Calculated properties

formula & space group & system & functional & remark & hole effective mass (harmonic mean over directions) [m_0] \\
\hline
Sn2S3Se & Cm & nanosheet, 2-layer & LDA & - & 0.436 \\
Ca2HgI4 & R-3m & nanosheet, layer number N = 1 & rVV10 & doubtful & 4.748 \\